First-principles data

monoclinic ordered Ga₀.₅Al₀.₅As (Cm), (010) slab, slab thickness = 10.0 Å; r²SCAN; E_vac − E_CBM 3.81 eV
1T-SnSSe, 2D sheet, 4-layer; PBE+D3(BJ); cleaving energy 0.37 J/m²
Mg6CuSb (Amm2); r2SCAN+SOC; density of states N(E) averaged over approximately EF ± 0.4 eV 0.304 states/eV per atom
monoclinic ordered In₀.₅Al₀.₅N (Cm), neutral indium-site vacancy, 32-atom supercell, +1% in-plane biaxial strain, (10-10)-oriented in the ordered crystal's frame, pure-element reservoirs; PBE+rVV10L (remark: doubtful: it includes the strain energy of another functional's geometry); defect formation energy 5.53 eV
rhombohedral Al₄Ti (R-3m), (11-20) slab, slab thickness = 4.4 Å; GGA-PBE; vacuum work function 3.96 eV
tetragonal NiCoSi₄ (P4/nmm), (100) slab, slab thickness = 5.6 Å; GGA-PBEsol; avg. NN distance rNN 2.294 Å; geometric slab thickness excluding atomic radii 3.922 Å; minimum nearest-neighbour distance 2.267 Å
tetragonal YSb₂O₄Br (P4/mmm); GGA-PBE; theoretical electronic band gap 0.59 eV
hexagonal TiMoC₂ (P-6m2), (11-20) slab, slab thickness = 7.1 Å; GGA-PBEsol; vacuum work function 4.07 eV